Crystal	Space group	System	Method	Result
PtCuAl4(101)	No. 123	slab thickness = 10.1 Å	LDA	work function 4.27 eV
InScZnO4	R3m	(11-20) surface, 5.1 Å film	PBEsol	surface energy 1.18 J/m2